GeSi7 [Amm2], +1% uniaxial strain along [001]
functional: PBEsol
V/N: 20.5 A^3/atom